Calculated properties

PBEsol gives Mg6Zn3HgS2Te8 (Cm) an electron effective mass of 0.16 mₑ.
BLYP gives a Si-on-Sb substitution (SiSb) in Ba2NiSbO6 (Fm-3m) (substitution level 1/4) (remark: doubtful: it includes the strain energy of another functional's geometry) an energy of substitution of -1.87 eV.
r2SCAN predicts that Zr2RuPtGe2 (Pmc21) has a mass density of 10.19 g cm⁻³, an average nearest-neighbor distance ⟨d_NN⟩ of 2.608 Å, a cell parameter a of 4.033 Å, a lattice parameter b of 7.582 Å, a unit-cell edge length c of 6.646 Å and an average distance from Ru to its 4 nearest neighbors of 2.492 Å.
vdW-DF2 predicts that neutral antisite vanadium on the W sublattice (14-fold site) in V4W5 (I4/mmm) (cell size N_atoms = 27) has an average DOS within approximately ±0.4 eV of the Fermi level of 0.893 states/eV per atom.